First-principles data

With r2SCAN+rVV10, we obtain for NbOF₃ in P-42₁m an EFG Vzz (Nb) of -14.5 ×10²¹ V/m², an asymmetry parameter of the electric field gradient at Nb of 0.18, a Nb quadrupolar coupling constant CQ (absolute value) of 112 MHz, a frequency of the uppermost Nb NQR line of 18.6 MHz, an EFG Vzz (O) of 1.36 ×10²¹ V/m² and an asymmetry parameter of the electric field gradient at O of 0.66.

Calculations on Ir₂GaAl in P4/mmm with r2SCAN yield an EFG Vzz (Ga) of -0.66 ×10²¹ V/m², an asymmetry parameter of the electric field gradient at Ga of 0.00, a Ga quadrupolar coupling constant CQ (absolute value) of 2.71 MHz, a frequency of the uppermost Ga NQR line of 1.36 MHz, an EFG Vzz (Al) of 0.24 ×10²¹ V/m² and an asymmetry parameter of the electric field gradient at Al of 0.00.

Calculations on TiTa₂Pt in Ama2 with r2SCAN yield an EFG Vzz (Ti) of 0.89 ×10²¹ V/m², an asymmetry parameter of the electric field gradient at Ti of 0.93, a Ti quadrupolar coupling constant CQ (absolute value) of 5.34 MHz and a frequency of the uppermost Ti NQR line of 1.04 MHz.

Calculations on Cs₂BaCl₄ in Pbam with r2SCAN+rVV10 yield an EFG Vzz (Cs) of 4.61 ×10²¹ V/m², an asymmetry parameter of the electric field gradient at Cs of 0.94, a Cs quadrupolar coupling constant CQ (absolute value) of 0.382 MHz, a frequency of the uppermost Cs NQR line of 0.074 MHz, an EFG Vzz (Ba) of 8.65 ×10²¹ V/m² and an asymmetry parameter of the electric field gradient at Ba of 0.26.

With r2SCAN, we obtain for Cs2KRh(CN)6 in P21/c an EFG Vzz (Cs) of -3.28 ×10²¹ V/m², an asymmetry parameter of the electric field gradient at Cs of 0.77, a Cs quadrupolar coupling constant CQ (absolute value) of 0.272 MHz, a frequency of the uppermost Cs NQR line of 0.055 MHz, an EFG Vzz (K) of -0.47 ×10²¹ V/m² and an asymmetry parameter of the electric field gradient at K of 0.97.

With r2SCAN, we obtain for K₃Na₂ZnF₉ in P-3m1 an EFG Vzz (Na) of -0.39 ×10²¹ V/m², an asymmetry parameter of the electric field gradient at Na of 0.00, a Na quadrupolar coupling constant CQ (absolute value) of 0.990 MHz, a frequency of the uppermost Na NQR line of 0.495 MHz and an EFG Vzz (Zn) of 0.03 ×10²¹ V/m².

With r2SCAN, we obtain for Zr₅BiAs₂ in I4/mcm an EFG Vzz (Bi) of 14.6 ×10²¹ V/m², an asymmetry parameter of the electric field gradient at Bi of 0.00, a Bi quadrupolar coupling constant CQ (absolute value) of 149 MHz, a frequency of the uppermost Bi NQR line of 24.8 MHz, an EFG Vzz (As) of 5.01 ×10²¹ V/m² and an asymmetry parameter of the electric field gradient at As of 0.48.

With r2SCAN, we obtain for InPaGe2O8 in I-4m2 an EFG Vzz (In) of 7.69 ×10²¹ V/m², an asymmetry parameter of the electric field gradient at In of 0.00, an In quadrupolar coupling constant CQ (absolute value) of 144 MHz, a frequency of the uppermost In NQR line of 23.9 MHz, an EFG Vzz (Pa) of 11.9 ×10²¹ V/m² and an asymmetry parameter of the electric field gradient at Pa of 0.00.

Calculations on Ra₃P₂S₈ in P-3m1 with r2SCAN+rVV10 yield an EFG Vzz (P) of -0.52 ×10²¹ V/m² and an asymmetry parameter of the electric field gradient at P of 0.00.

Calculations on Ca(BF₄)₂ in C2/c with r2SCAN yield an EFG Vzz (Ca) of -0.88 ×10²¹ V/m², an asymmetry parameter of the electric field gradient at Ca of 0.32, a Ca quadrupolar coupling constant CQ (absolute value) of 0.865 MHz, a frequency of the uppermost Ca NQR line of 0.183 MHz, an EFG Vzz (B) of -0.076 ×10²¹ V/m² and an asymmetry parameter of the electric field gradient at B of 0.45.

Calculations on Zr2TiIr9 in P4/mmm with r2SCAN yield an EFG Vzz (Zr) of 0.06 ×10²¹ V/m², an asymmetry parameter of the electric field gradient at Zr of 0.00, a Zr quadrupolar coupling constant CQ (absolute value) of 0.251 MHz, a frequency of the uppermost Zr NQR line of 0.075 MHz, an EFG Vzz (Ti) of -0.29 ×10²¹ V/m² and an asymmetry parameter of the electric field gradient at Ti of 0.00.

With r2SCAN, we obtain for Ta₂Ni₄Zn₃ in P-3m1 an EFG Vzz (Ta) of 4.69 ×10²¹ V/m², an asymmetry parameter of the electric field gradient at Ta of 0.00, a Ta quadrupolar coupling constant CQ (absolute value) of 360 MHz and a frequency of the uppermost Ta NQR line of 77.1 MHz.

Calculations on Al(TeO₃)F in P2₁/c with r2SCAN yield an EFG Vzz (Al) of -1.01 ×10²¹ V/m², an asymmetry parameter of the electric field gradient at Al of 0.38, an Al quadrupolar coupling constant CQ (absolute value) of 3.58 MHz, a frequency of the uppermost Al NQR line of 1.04 MHz, an EFG Vzz (Te) of -47.4 ×10²¹ V/m² and an asymmetry parameter of the electric field gradient at Te of 0.33.

With r2SCAN+rVV10, we obtain for SrAg2BiSb in P4/nmm an EFG Vzz (Sr) of 2.35 ×10²¹ V/m², an asymmetry parameter of the electric field gradient at Sr of 0.00, a Sr quadrupolar coupling constant CQ (absolute value) of 17.3 MHz, a frequency of the uppermost Sr NQR line of 2.88 MHz, an EFG Vzz (Bi) of -47.7 ×10²¹ V/m² and an asymmetry parameter of the electric field gradient at Bi of 0.00.

Calculations on SrCa₂GeO in P4/mmm with r2SCAN yield an EFG Vzz (O) of -1.74 ×10²¹ V/m², an asymmetry parameter of the electric field gradient at O of 0.00, an O quadrupolar coupling constant CQ (absolute value) of 1.08 MHz and a frequency of the uppermost O NQR line of 0.323 MHz.

Calculations on Tl₂Mn₃Cl₈ in C2/m with r2SCAN+U+rVV10 yield an EFG Vzz (Tl) of -8.96 ×10²¹ V/m² and an asymmetry parameter of the electric field gradient at Tl of 0.19.

Calculations on Sr₂Pd₃Ga₄Sn in P-4m2 with r2SCAN yield an EFG Vzz (Sr) of 2.57 ×10²¹ V/m², an asymmetry parameter of the electric field gradient at Sr of 0.62, a Sr quadrupolar coupling constant CQ (absolute value) of 18.9 MHz, a frequency of the uppermost Sr NQR line of 3.06 MHz, an EFG Vzz (Sn) of -10.5 ×10²¹ V/m² and an asymmetry parameter of the electric field gradient at Sn of 0.00.

With r2SCAN, we obtain for CoSeS in P2₁3 an EFG Vzz (S) of 15.3 ×10²¹ V/m², an asymmetry parameter of the electric field gradient at S of 0.00, a S quadrupolar coupling constant CQ (absolute value) of 25.7 MHz and a frequency of the uppermost S NQR line of 12.8 MHz.

Calculations on SrY₃Ag₄ in P4/mmm with r2SCAN yield an EFG Vzz (Sr) of -0.48 ×10²¹ V/m², an asymmetry parameter of the electric field gradient at Sr of 0.00, a Sr quadrupolar coupling constant CQ (absolute value) of 3.51 MHz, a frequency of the uppermost Sr NQR line of 0.584 MHz, an EFG Vzz (Ag) of 3.17 ×10²¹ V/m² and an asymmetry parameter of the electric field gradient at Ag of 0.68.

With r2SCAN, we obtain for SrZn7Al5 in Imm2 an EFG Vzz (Sr) of 2.09 ×10²¹ V/m², an asymmetry parameter of the electric field gradient at Sr of 0.56, a Sr quadrupolar coupling constant CQ (absolute value) of 15.4 MHz and a frequency of the uppermost Sr NQR line of 2.50 MHz.

Calculations on KCeSeS in R3m with r2SCAN+rVV10 yield an EFG Vzz (S) of 0.45 ×10²¹ V/m², an asymmetry parameter of the electric field gradient at S of 0.00, a S quadrupolar coupling constant CQ (absolute value) of 0.760 MHz and a frequency of the uppermost S NQR line of 0.380 MHz.

Calculations on ScNi4Sb in F-43m with r2SCAN yield an EFG Vzz (Sc) of 0.02 ×10²¹ V/m², an EFG Vzz (Ni) of -6.46 ×10²¹ V/m², an asymmetry parameter of the electric field gradient at Ni of 0.05, a Ni quadrupolar coupling constant CQ (absolute value) of 25.3 MHz, a frequency of the uppermost Ni NQR line of 12.7 MHz and an EFG Vzz (Sb) of 0.77 ×10²¹ V/m².

With r2SCAN, we obtain for CaCo₂AsP in I4mm an EFG Vzz (Ca) of -0.95 ×10²¹ V/m², an asymmetry parameter of the electric field gradient at Ca of 0.00, a Ca quadrupolar coupling constant CQ (absolute value) of 0.934 MHz, a frequency of the uppermost Ca NQR line of 0.200 MHz, an EFG Vzz (Co) of -2.02 ×10²¹ V/m² and an asymmetry parameter of the electric field gradient at Co of 0.38.

With r2SCAN+U, we obtain for herbertsmithite (Cu₃Zn(OH)₆Cl₂) an EFG Vzz (H) of 3.76 ×10²¹ V/m², an asymmetry parameter of the electric field gradient at H of 0.03, a H quadrupolar coupling constant CQ (absolute value) of 0.260 MHz, a frequency of the uppermost H NQR line of 0.197 MHz, an EFG Vzz (Cl) of 2.70 ×10²¹ V/m² and an asymmetry parameter of the electric field gradient at Cl of 0.09.

Calculations on SrCu₆Sn₂ in P4/mmm with r2SCAN yield an EFG Vzz (Sr) of 0.60 ×10²¹ V/m², an asymmetry parameter of the electric field gradient at Sr of 0.00, a Sr quadrupolar coupling constant CQ (absolute value) of 4.40 MHz, a frequency of the uppermost Sr NQR line of 0.734 MHz, an EFG Vzz (Sn) of 10.7 ×10²¹ V/m² and an asymmetry parameter of the electric field gradient at Sn of 0.00.

With r2SCAN+U, we obtain for mullite-type YMn₂O₅ an EFG Vzz (Y) of 5.42 ×10²¹ V/m² and an asymmetry parameter of the electric field gradient at Y of 0.45.

With r2SCAN, we obtain for Co₂Ni₃Pd in R-3m an EFG Vzz (Ni) of -0.78 ×10²¹ V/m², an asymmetry parameter of the electric field gradient at Ni of 0.99, a Ni quadrupolar coupling constant CQ (absolute value) of 3.07 MHz, a frequency of the uppermost Ni NQR line of 1.77 MHz, an EFG Vzz (Pd) of -0.15 ×10²¹ V/m² and an asymmetry parameter of the electric field gradient at Pd of 0.00.

Calculations on Sr₃GeO₅ in I4/mcm with r2SCAN yield an EFG Vzz (Ge) of -3.26 ×10²¹ V/m², an asymmetry parameter of the electric field gradient at Ge of 0.00, a Ge quadrupolar coupling constant CQ (absolute value) of 15.4 MHz and a frequency of the uppermost Ge NQR line of 2.57 MHz.

Calculations on Sr₃In₂Ga₄ in C2/m with r2SCAN yield an EFG Vzz (In) of 5.17 ×10²¹ V/m², an asymmetry parameter of the electric field gradient at In of 0.74, an In quadrupolar coupling constant CQ (absolute value) of 96.5 MHz and a frequency of the uppermost In NQR line of 15.3 MHz.

Calculations on Hf₂Mn₃Ni in R-3m with r2SCAN yield an EFG Vzz (Hf) of -8.50 ×10²¹ V/m², an asymmetry parameter of the electric field gradient at Hf of 0.00, a Hf quadrupolar coupling constant CQ (absolute value) of 693 MHz, a frequency of the uppermost Hf NQR line of 149 MHz, an EFG Vzz (Mn) of -3.11 ×10²¹ V/m² and an asymmetry parameter of the electric field gradient at Mn of 0.02.

With r2SCAN, we obtain for delafossite CuRhO2 in R-3m an EFG Vzz (Cu) of -7.88 ×10²¹ V/m², an asymmetry parameter of the electric field gradient at Cu of 0.00, a Cu quadrupolar coupling constant CQ (absolute value) of 41.9 MHz, a frequency of the uppermost Cu NQR line of 21.0 MHz, an EFG Vzz (Rh) of 0.65 ×10²¹ V/m² and an asymmetry parameter of the electric field gradient at Rh of 0.00.

Calculations on BaCa₂MgSi₂O₈ in P-3 with r2SCAN yield an EFG Vzz (Ba) of -11.7 ×10²¹ V/m², an asymmetry parameter of the electric field gradient at Ba of 0.00, a Ba quadrupolar coupling constant CQ (absolute value) of 66.5 MHz, a frequency of the uppermost Ba NQR line of 33.3 MHz, an EFG Vzz (Ca) of -0.99 ×10²¹ V/m² and an asymmetry parameter of the electric field gradient at Ca of 0.00.